Simulation summary

## Al₄P₃As (space group R3m)
PBEsol results
volume: 21 Å³/atom

## MgCu₂Se₂ (space group P3̄m1)
HSE06 results
density: 5.705 g/cm³
mean distance to the nearest neighbour: 2.519 Å
lattice constant a: 3.970 Å
lattice constant c: 6.596 Å
mean distance from the Mg site to its 6 nearest neighbours: 2.750 Å

## LiIn₂BiS₂ (space group I4̄m2)
r2SCAN results
remark: metallic, and in good metals electrons carry most of the heat; the lattice part leaves out scattering by electrons, so may be too high
mean lattice thermal conductivity at 300 K: 3.744 W/(m K)
lattice thermal conductivity across the c axis at 300 K: 4.751 W/(m K)
lattice thermal conductivity along the c axis at 300 K: 1.732 W/(m K)
mean lattice thermal conductivity at 300 K with a single isotope of each element: 3.751 W/(m K)

## NaAlSbH (space group P63mc)
CAM-B3LYP results
theoretical smallest direct gap: 5.341 eV
shear modulus (Hill average): 18.73 GPa
Young's modulus (Hill average): 46.57 GPa
elastic constant C11: 83.28 GPa
elastic constant C12: 24.38 GPa
elastic constant C13: 11.46 GPa